Calculated properties

At the r²SCAN level, Pt2ScLaGe2 (space group P-3m1, No. 164) shows a C11 of 243 GPa, a C12 of 115 GPa, a C13 of 64.6 GPa, a C33 of 166 GPa, a C44 of 46.6 GPa and a C14 of 13.7 GPa.
At the r²SCAN level, Al8Ir2Ti (space group Immm, No. 71) shows a C44 of 96.8 GPa, a C55 of 120 GPa and a C66 of 102 GPa.
At the r²SCAN level, ZnYPO (space group R-3m, No. 166) shows a C11 of 203 GPa, a C12 of 75.8 GPa, a C13 of 56.3 GPa, a C33 of 194 GPa, a C44 of 55.4 GPa and a C14 of -5.4 GPa.
At the r²SCAN level, NiSr (space group Cmcm, No. 63) shows a C44 of 20.1 GPa, a C55 of 16.6 GPa and a C66 of 26.3 GPa.
According to r²SCAN, Ir2Rh6Ni (space group P-1, No. 2) has a C45 of 0.3 GPa, a C46 of -11.9 GPa and a C56 of -1.2 GPa.
At the r²SCAN level, Ge2P2S6 (space group P21/c, No. 14) shows a C44 of 21.1 GPa, a C55 of 19.0 GPa, a C66 of 14.7 GPa, a C15 of -4.7 GPa, a C25 of 1.1 GPa and a C35 of 4.2 GPa.
According to r²SCAN, beta-yttrium pyrosilicate (space group C2/m, No. 12) has a C46 of 27.8 GPa.
At the r2SCAN+U level, Ca2MnAl2Si3O12(OH) (space group P21/m) shows a C44 of 32.8 GPa, a C55 of 57.8 GPa, a C66 of 70.8 GPa, a C15 of 0.9 GPa, a C25 of 7.9 GPa and a C35 of -0.2 GPa.
At the r²SCAN level, Ag3Mg5 (space group I4/mcm, No. 140) shows a C11 of 120 GPa, a C12 of 40.0 GPa, a C13 of 19.4 GPa, a C33 of 140 GPa, a C44 of 20.6 GPa and a C66 of 38.7 GPa.
According to r2SCAN+rVV10, C14H12ClN5 (space group P-1, No. 2) has a C24 of -1.7 GPa, a C25 of -0.5 GPa, a C26 of -2.9 GPa, a C34 of -5.8 GPa, a C35 of 6.6 GPa and a C36 of -4.1 GPa.
According to r²SCAN, PbCaLi (space group P-6m2, No. 187) has a C11 of 74.3 GPa, a C12 of 18.5 GPa, a C13 of 13.6 GPa, a C33 of 56.6 GPa and a C44 of 26.4 GPa.
At the r²SCAN level, Zn2NiY (space group Cmcm, No. 63) shows a C44 of 45.9 GPa, a C55 of 30.9 GPa and a C66 of 34.5 GPa.